[r2SCAN] beta-HgS: total magnetic moment per atom = 0.00 μB/atom
[r2SCAN] Rb4La4Ta6ReSbO28 [P1], (001) surface: specific surface energy = 0.26 J/m^2
[r2SCAN] Zr2GaN [P6_3/mmc], (10-10)-oriented surface: work function Φ = 3.57 eV
[r2SCAN] ScHfFe4 [P6_3mc]: total magnetic moment per atom = 1.19 μB/atom
[r2SCAN+rVV10] In2SbSe2 [R-3m]: density ρ = 5.51 g/cc, ΔE vs. competing phases = 17 meV per atom, cohesive energy (E_coh) = 3.20 eV/atom
[r2SCAN] Na4Mg4RuBi3 [P-1]: maximum local magnetic moment = 1.29 μ_B, saturation magnetisation μ_0M_s = 0.00 T, magnetic energy difference ΔE = E_other − E_FM (lowest-energy other order) = -42 meV per magnetic atom
[r2SCAN+U] MnTiO4 [P4/m]: density ρ = 3.82 g/cc, ΔE vs. competing phases = 43 meV per atom
[r2SCAN] TiNi2Pt [P4/mmm], neutral Ni-site vacancy, Ni-rich growth conditions: formation enthalpy = 1.82 eV
[r2SCAN+rVV10] ScNiSi2 [Cmcm]: total magnetic moment per atom = 0.00 μB/atom
[HSE06] La2Bi4Al3Ir3O18 [P-3]: calculated bandgap energy = 2.88 eV
[r2SCAN] Sc2NiGe6 [Cmmm]: density ρ = 6.23 g/cc, ΔE vs. competing phases = 46 meV per atom, cohesive energy (E_coh) = 4.43 eV/atom, density of states at the Fermi energy = 0.29 per eV per atom
[r2SCAN+rVV10] La32BTe23 [I-4], (100)-oriented surface: specific surface energy = 0.91 J/m^2
[r2SCAN] PbAl2O4 [Pna2_1]: K_0 = 42 GPa
[HSE06, as a correction to r2SCAN+rVV10] MoSe2 [P-6m2], (0001)-oriented surface, against: water: HSE06 ionisation potential (IP) = 5.54 eV, depth of the HSE06 conduction band minimum below the vacuum level = 3.88 eV
[r2SCAN] Ba2GeS4 [Pnma]: calculated bandgap energy = 2.78 eV
[PBEsol] Th3SiC [Cmcm]: modulus of rigidity = 43 GPa, tensile modulus = 111 GPa
[band alignment in G0W0 (on r2SCAN's bands)] KAgS [P4/nmm], (001) surface: quasiparticle ionisation energy (IE) from G_0W_0 = 3.15 eV, depth of the G0W0 quasiparticle conduction band edge below the vacuum level = 1.15 eV
[r2SCAN] Yb6Nb13C18 [R-3]: V/N = 12.3 Å³ per atom
[r2SCAN+rVV10] GaCl2F [Immm]: V/N = 18.9 Å³ per atom
[the study of doping limits (r2SCAN+rVV10, against HSE06's band edges)] Li6ZnGeSi2Te2Se8 [P2_1]: n-type Fermi-level pinning position below the conduction band edge = 0.93 eV, p-type Fermi-level pinning energy above the valence-band maximum = 0.88 eV, doping limit (lesser of n-type and p-type) = 0.88 eV
[HSE06] LuVO4 [Cmcm]: calculated smallest direct band-gap energy E_g,dir = 4.86 eV; vs experiment: LuVO4 (I41/amd): band gap = 3.8 eV (single crystal)
[r2SCAN] Ba4Ta2S9 [C2/c]: K_0 = 42 GPa
[r2SCAN+rVV10] Tl2CS3 [C2/c], (31-1)-oriented surface: specific surface energy = 0.27 J/m^2
[r2SCAN] RuIrTe4 [P2_1/c]: K_0 = 120 GPa